Mg<sub>3</sub>Ga<sub>2</sub>Al in Ibam, (010)-oriented surface, 7.1 Å thick film; DFT-PBEsol; vacuum work function 3.62 eV
LuAlO3 in Pnma, (001) surface, 10.2 Å film; DFT-PBEsol; surface energy γ 1.80 J/m²
Cd<sub>2</sub>Zn<sub>3</sub>S<sub>3</sub>Se<sub>2</sub> in R3m, (11-20)-oriented surface, 8.0 Å thick film; HSEsol; calculated E<sub>g</sub>^dir 2.695 eV
V2W5, (001) film, about 14 Å thick ({310} on the underlying cubic axes), with Cr for the outermost W; WC (remark: doubtful); magnetic moment per atom 0.14 μB per atom
TlCuF<sub>3</sub> in I4/mcm, Vac<sub>Cu</sub> (q = 0), 30-site supercell, all Δμ = 0 relative to the elemental phases; optB88-vdW (remark: doubtful: it includes the strain energy of another functional's geometry); E<sub>f</sub> 2.85 eV
Ag<sub>3</sub>Cu<sub>3</sub>Sn<sub>2</sub> in P4mm; vdW-DF2; density of states within about 0.4 eV of the Fermi energy 0.292 states/eV per atom
Mg<sub>4</sub>CuGa in C2/c, (001)-oriented surface, 4.8 Å thick film; r²SCAN+SOC; vacuum work function 3.52 eV
La4Pt in I4/m, neutral La interstitial, 25-atom cell; MVS; density of states within about 0.4 eV of the Fermi energy 1.138 states/eV per atom
Zr<sub>3</sub>Au<sub>2</sub>In in P4/mmm, Vac<sub>Zr</sub> (q = 0) (next to 4 Au, 4 In and 4 Zr), 24 atoms/cell; HSE12s; density of states within about 0.4 eV of the Fermi energy 0.805 states/eV per atom
KBe<sub>4</sub>As<sub>3</sub> in P4/mmm, Vac<sub>Be</sub> (q = 0), 32-site supercell, all Δμ = 0 relative to the elemental phases; revTPSS (remark: doubtful: it includes the strain energy of another functional's geometry); E<sub>f</sub> 0.85 eV
ZrNbRu<sub>2</sub> in Fm-3m; vdW-DF-C09 (remark: doubtful: it includes the strain energy of another functional's geometry); formation energy from the elements -0.40 eV atom⁻¹
BaSr2O3 in Immm; DFT-r2SCAN (remark: doubtful); electron effective mass 0.52 m0
In5P3As2 in C2, Ga substituting for In (site 3 of 3), 1 in 20; DFT-r2SCAN; lattice constant a 13.32 Å; cell parameter along the b axis 5.964 Å; cell length c 9.425 Å; mean distance between the dopant and its 4 nearest neighbours 2.424 Å; volume change per atom -1.169 %
Zr3MoAl2N2 in P3m1, (11-20) surface, 7.9 Å film; BEEF-vdW; density of states within about 0.2 eV of the Fermi energy 0.604 states/eV per atom
Sr3Sn5 in Cmcm; DFT-r2SCAN; formation energy from the elements -0.63 eV atom⁻¹
AgHgSI in P2<sub>1</sub>2<sub>1</sub>2<sub>1</sub>, (010)-oriented surface, 11.3 Å thick film; HSEsol; conduction band minimum below the vacuum level 3.87 eV